DFT results

Sc3TiSn2C2 (P3m1) by DFT (r2SCAN) → mean Bader basin volume (Sc) 10.8 Å³, mean Bader basin volume (Ti) 10.3 Å³, mean Bader basin volume (Sn) 30.9 Å³, mean Bader basin volume (C) 16.9 Å³
Y2Ni2In (P4/mbm) by DFT (r2SCAN) → states at the Fermi level per eV per atom of its element (Y 4d) 0.56, states at the Fermi level per eV per atom of its element (Ni 3d) 0.45, states at the Fermi level per eV per atom of its element (In 5s) 0.033, states at the Fermi level per eV per atom of its element (In 5p) 0.66